Q: What does rev-vdW-DF2 with spin-orbit coupling give for a 6-layer stack of BN in Ab Ca Ab Bc Ca Ab stacking (sites lettered from the bottom, anions in capitals) (remark: not checked against measurements)?
A: The valence band maximum relative to the vacuum above (at 0.98 of the way from Γ to K) is -5.527 eV, the share of the valence band maximum on layer 1 from the bottom is 5 %, the share of the valence band maximum on layer 2 from the bottom is 93 %, the share of the valence band maximum on layer 3 from the bottom is 2 %, the share of the valence band maximum on layer 4 from the bottom is 0.00 % and the share of the valence band maximum on layer 5 from the bottom is 0.00 %.

Q: What does LDA give for 2L AlSe with GaSe-type layers in antiparallel orientation and AbbA CbbC registry (sites lettered from the bottom, anions in capitals) (remark: not checked against measurements)?
A: The valence band maximum relative to the vacuum above is -5.755 eV and the conduction band minimum relative to the vacuum above is -4.170 eV.

Q: What does rev-vdW-DF2 give for a bilayer of boron phosphide on MoSSe (S-Mo-Se from the bottom) in AbA Ba stacking (sites lettered from the bottom, anions in capitals, strained to a common lattice) (remark: not checked against measurements)?
A: The valence band maximum relative to the vacuum above is -5.350 eV and the conduction band minimum relative to the vacuum above is -4.394 eV.

Q: What does LDA give for a bilayer of HfSSe (S-Hf-Se from the bottom) on SnS2 in AbC AcB stacking (sites lettered from the bottom, anions in capitals, strained to a common lattice) (remark: not checked against measurements)?
A: The valence band maximum relative to the vacuum above is -5.828 eV and the conduction band minimum relative to the vacuum above is -5.517 eV.

Q: What does optB86b-vdW give for a bilayer of ZrSSe (Se-Zr-S from the bottom) on SnSe2 in AbC AcB stacking (sites lettered from the bottom, anions in capitals, strained to a common lattice) (remark: not checked against measurements)?
A: The valence band maximum relative to the vacuum above is -5.848 eV and the conduction band minimum relative to the vacuum above is -5.297 eV.

Task: estimate the HSE06 on r2SCAN+rVV10 geometries result for monolayer PtSe2 on a polar monolayer of CuGaP2Se6 (√3×√3 on 1×1 cells, rotated by 30°, the polar layer strained to fit, the polar layer's dipole towards PtSe2, which lies on its side with the Cu) (remark: not checked against measurements).
Answer: valence band maximum relative to the vacuum above (at Γ in the supercell's folded zone) -6.104 eV, share of the valence band maximum on layer 1 from the bottom 8 %, share of the valence band maximum on layer 2 from the bottom 92 %, conduction band minimum relative to the vacuum above (at Γ in the supercell's folded zone) -4.274 eV, share of the conduction band minimum on layer 1 from the bottom 89 % and share of the conduction band minimum on layer 2 from the bottom 11 %

Task: estimate the rev-vdW-DF2 with spin-orbit coupling result for a bilayer of GaSe-type Ga2SSe (Se-Ga-Ga-S from the bottom) on SnS2 in AbC BaaB stacking (sites lettered from the bottom, anions in capitals, strained to a common lattice) (remark: not checked against measurements).
Answer: valence band maximum relative to the vacuum above (at 0.25 of the way from Γ to K) -6.240 eV, share of the valence band maximum on layer 1 from the bottom 8 %, share of the valence band maximum on layer 2 from the bottom 92 %, conduction band minimum relative to the vacuum above (at M) -5.707 eV, share of the conduction band minimum on layer 1 from the bottom 98 % and share of the conduction band minimum on layer 2 from the bottom 2 %

Task: estimate the HSE06 on r2SCAN+rVV10 geometries result for bilayer PbCl2 of CdI2 type with parallel layers in AbC/BcA stacking (sites lettered from the bottom, anions in capitals) (remark: not checked against measurements).
Answer: valence band maximum relative to the vacuum above (at 0.88 of the way from Γ to K) -7.958 eV, share of the valence band maximum on layer 1 from the bottom 50 %, share of the valence band maximum on layer 2 from the bottom 50 %, conduction band minimum relative to the vacuum above (at Γ) -3.926 eV, share of the conduction band minimum on layer 1 from the bottom 50 % and share of the conduction band minimum on layer 2 from the bottom 50 %

Q: What does rev-vdW-DF2 give for bilayer GaSe-type In2SeTe, AbbA CbbC stacking, top layer flipped relative to the bottom one so that Te faces Te, top layer Te-In-In-Se from the bottom (sites lettered from the bottom, anions in capitals) (remark: not checked against measurements)?
A: The valence band maximum relative to the vacuum above is -5.660 eV and the conduction band minimum relative to the vacuum above is -4.932 eV.

Q: What does HSE06 on r2SCAN+rVV10 geometries give for a bilayer of GaSe-type GaInS2 (S-In-Ga-S from the bottom) on GaSe in AbbA CbbC stacking (sites lettered from the bottom, anions in capitals, strained to a common lattice) (remark: not checked against measurements)?
A: The valence band maximum relative to the vacuum above (at 0.17 of the way from Γ to K) is -5.844 eV, the share of the valence band maximum on layer 1 from the bottom is 85 %, the share of the valence band maximum on layer 2 from the bottom is 15 %, the conduction band minimum relative to the vacuum above (at Γ) is -3.888 eV, the share of the conduction band minimum on layer 1 from the bottom is 5 % and the share of the conduction band minimum on layer 2 from the bottom is 95 %.

Q: What does rev-vdW-DF2 give for monolayer ZrSSe on monolayer GaSe, Se-Zr-S from the bottom, in AbbA CaB stacking (sites lettered from the bottom, anions in capitals, strained to a common lattice) (remark: not checked against measurements)?
A: The valence band maximum relative to the vacuum above is -5.838 eV and the conduction band minimum relative to the vacuum above is -5.296 eV.

Task: estimate the PBEsol with spin-orbit coupling result for a single quintuple layer of AlInS3 in the α-In2Se3 type with S-Al-S-In-S atomic sheets from the bottom (the polar form is the one with its fourfold metal below, in the reversed form with its fourfold metal above, on the polar form's lattice) (remark: not checked against measurements).
Answer: valence band maximum relative to the vacuum above (at K) -5.558 eV and conduction band minimum relative to the vacuum above (at Γ) -3.920 eV